DFT results

Compound & Theory & Remark & 0 K thermochemical threshold energy [eV] \\
\hline
gas-phase dissociative electron attachment e⁻ + SiMe3(NMe2) → SiMe2(NMe2) + CH3⁻ & CCSD(T)//ωB97X-D3(BJ) & not checked against measurements & 3.80 \\